According to B3LYP, YScVAsO8 (space group I-4m2) (remark: doubtful: it includes the strain energy of another functional's geometry) has an energy of mixing from Y2VAsO8 and Sc2VAsO8 in the I-4m2 structure of 28.48 meV/atom.